{"compound": "Cd2Te3O9", "space_group": "P21/c", "method": "HSE06", "calculated smallest direct gap [eV]": 3.60}